According to DFT-LDA, orthorhombic FeF4 (space group Cmmm, orthorhombic) (ε = +1.5% along [100], all other strain components zero) (remark: not the ground state) has a maximum local spin moment of 3.086 Bohr magnetons.